Computed values

Task: estimate the HSE06 on r²SCAN geometries result for an O atom (bonded to 1 In, 1 Ga and 2 Zn at 1.84 to 2.41 Å) in In-Ga-Zn oxide (amorphous, 4:2:3 metal atomic ratio) (undefected host, quenched structure no. 1) (remark: such values missed their lab check; a learned potential made the glass; the sign means little, as η is near 1).
Answer: ¹⁷O C_Q -3.11 MHz

Q: What does DFT (r2SCAN) give for an O atom (bonded to 1 In and 2 Ga; 2.77 Å from the defect) at an O vacancy (charge 0; the missing O was bonded to 3 In and 1 Ga; nearest metals In at 1.7 Å, In at 2.2 Å, Ga at 2.2 Å, In at 2.3 Å and Ga at 3.5 Å) in amorphous InGaZnO<sub>4</sub> (remark: such values missed their lab check; a learned potential made the glass; it may ionize in a larger cell; the sign means little, as η is near 1)?
A: The ¹⁷O C_Q is -4.36 MHz and the electric-field-gradient (EFG) asymmetry η is 0.94.